Calculated properties

CdHg3SSe3 (Amm2) | MACE-MPA-0 (machine-learned potential) | incompressibility: 41 GPa